Calculated properties

compound & system & functional & remark & result \\
\hline
otherwise Cl-covered Si(001)-2×1 & reaction F* + H* → HF(g) (recombinative desorption) at the two atoms of one dimer (Si-F and Ge-H), 2.36 nm² cell & r2SCAN+rVV10 & this method missed its lab check on barriers & activation barrier 2.48 eV; reverse barrier (from the adsorbed products) 0.05 eV; overall barrier (largest rise from any state to a later one, desorption included) 2.84 eV \\
diamond(100)(2×1) with each dimer atom capped by one H & etch step H2O2(g) → H2O (near the surface, with no covalent bond to it) + O (on a further C and a further H), with the surface's C-H parted (the first reaction of H2O2 near the C-C dimer bond of (*C)2(*CH)CH), 1.01 nm² supercell & RPBE//r2SCAN+rVV10 & r2SCAN+rVV10 missed its lab check on barriers; another bond may react more easily & activation barrier (from the adsorbed state) 1.23 eV; transition-state energy (relative to the separated reactants) 1.32 eV; reverse barrier 3.80 eV; overall barrier (largest rise from any state to a later one) 1.32 eV \\
amorphous SiO2 with 4.1 OH per nm² & reaction (O)2Zr(NMe2)2* + H2O → (O)2Zr(NMe2)(OH)* + HNMe2 (co-reactant's ligand exchange; following O-H* + Zr(NMe2)4 → O-Zr(NMe2)3* + HNMe2 and then O-H* + O-Zr(NMe2)3* → (O)2Zr(NMe2)2* + HNMe2; the grafted Zr is bonded to two O and one OH of the surface), 1.45 nm² cell & r2SCAN+rVV10 & this method missed its lab check on barriers; a barrierless path may exist; one patch of a glass that a learned potential made & activation barrier (from the adsorbed state) 0.27 eV; transition-state energy (relative to the separated reactants) -0.55 eV; reverse barrier (from the adsorbed products) 1.11 eV; overall barrier (largest rise from any state to a later one, desorption included) 1.15 eV \\
hydroxylated α-Al2O3(0001), with 15.3 bridging OH per nm² & reaction O-WF5* + H2O → O-WF4(OH)* + HF (co-reactant's ligand exchange; following O-H* + WF6 → O-WF5* + HF; the grafted W is bonded to one O of the surface), 1.37 nm² cell & rev-vdW-DF2//r2SCAN+rVV10 & r2SCAN+rVV10 missed its lab check on barriers & activation barrier (from the adsorbed state) 0.93 eV; transition-state energy (relative to the separated reactants) 0.26 eV \\
ZrSiO4 in non-crystalline form & reaction Si-O + NH3 → Si-NH2 + H-O of one molecule with one Si-O bond, reaction at Si in 4-fold O coordination, cleaving a representative 1.68 Å bond to O that is linked to 2 Si and 1 Zr at 87° and 123° to the cleaved bond & r2SCAN+rVV10 & barely checked against measurements; a learned potential made the glass; other bonds change too; probably about 0.2 eV too low, to judge by coupled cluster on molecules; the search is unsure in glasses with a metal; the highest of 3 saddles; includes the molecule's move from another atom, where it may react more easily; a higher saddle may lie on the way & activation barrier (from the molecule's lowest state beside the bond) 2.47 eV \\
otherwise bare InAs(110) & reaction AsH2C(CH3)3(g) + CH3* → AsHC(CH3)3* + CH4(g) (exchange with a surface group; the molecule's H atom bonds to the surface group's C atom, and the rest of the molecule stays on the surface) at a surface In atom, neighbouring As capped by H, 1.57 nm² simulation cell & r2SCAN+rVV10 & not checked against measurements & activation barrier (from the adsorbed state) 1.05 eV; transition-state energy (relative to the separated reactants) 0.04 eV; reverse barrier (from the adsorbed products) 1.42 eV \\
amorphous InGaZnO4 & reaction Ga-O + NH3 → Ga-NH2 + H-O of one molecule with one Ga-O bond, at one 1.85 Å bond picked for a low product, with the attacked Ga bonded to 5 O, and the leaving O to 1 Ga and 2 In at angles of 97° and 150° to the bond & PBE0-D3(BJ) on r2SCAN+rVV10 geometries & barely checked against measurements; a learned potential made the glass; other bonds change too; probably about 0.2 eV too low, to judge by coupled cluster on molecules; the search is unsure in glasses with a metal; includes the molecule's move from another atom, where it may react more easily; the attacked bond doesn't fully break & activation barrier (from the molecule's lowest state beside the bond) 1.49 eV \\
hydroxylated wurtzite ZnO(0001) with 5.6×10¹⁴ cm⁻² bridging OH groups & reaction O-H* + SiH3(NiPr2) → O-SiH3* + HNiPr2 (first ligand exchange), 1.08 nm² supercell & RPBE//r2SCAN+rVV10 & r2SCAN+rVV10 missed its lab check on barriers; a barrierless path may exist; a higher saddle may lie on the way; other bonds change too; the polar slab has an unscreened field & activation barrier (from the adsorbed state) 0.48 eV \\
Ge(001)-2x1:H & reaction Ga(CH3)3(g) + H* → Ga(CH3)2* + CH4(g) (exchange with a surface group; the two bonds swap partners) at a surface Sn atom next to Ge, 2.56 nm² supercell & RPBE//r2SCAN+rVV10 & not checked against measurements & activation barrier (from the adsorbed state) 0.71 eV; transition-state energy (relative to the separated reactants) 1.05 eV; reverse barrier (from the adsorbed products) 1.91 eV; overall barrier (largest rise from any state to a later one, desorption included) 1.05 eV \\
Ge(001)-(2×1), bare except at the reaction site & reaction SbH2* → SbH* + H* (decomposition of an adsorbed fragment; the group's H moves to a surface Ge atom that is bonded to its site, and its Sb atom bonds to a surface Ge atom that is bonded to its site) at neighbouring atoms of two dimers in one row (Ge-SbH2 and Ge-H), 2.56 nm² supercell & RPBE//r2SCAN+rVV10 & r2SCAN+rVV10 missed its lab check on barriers; a state with two lone dangling bonds may have a lower, spin-polarized form & activation barrier (largest rise from a minimum to a saddle) 0.20 eV; reverse barrier (largest rise from a minimum to a saddle) 0.38 eV \\
H/Si(110) at a coverage of one H on every top-layer Si atom & etch step (*Si)(*SiH)2Si(CH3) + H2O(g) → (*Si)(*SiH)Si(CH3)(OH) + *SiH2 (H2O breaking the Si-Si chain bond), cell area 1.25 nm² & HSE06-D3(BJ)//r2SCAN+rVV10 with a CCSD(T) cluster correction & r2SCAN+rVV10 missed its lab check on barriers & activation barrier (from the adsorbed state) 2.84 eV; transition-state energy (relative to the separated reactants) 2.69 eV; reverse barrier 1.99 eV \\
bare (010) surface of α-MoO3 & ligand transfer O* + GeF4 → O-GeF3* + F*, which hands F to a top Mo atom (originally bonded to 6 O), 1.29 nm² supercell & rev-vdW-DF2//r2SCAN+rVV10 & not checked against measurements; the slab may be too thin & activation barrier (from the adsorbed state) 0.78 eV; transition-state energy (relative to the separated reactants) 0.56 eV; reverse barrier 0.14 eV; overall barrier (largest rise from any state to a later one) 0.78 eV \\